[DFT (PBEsol)] BaPbNb2O6 (space group P4/mmm): volume = 13.3 Å3/atom
[DFT (PBE)] LiAuTe (space group Fddd): volume = 27.0 Å3/atom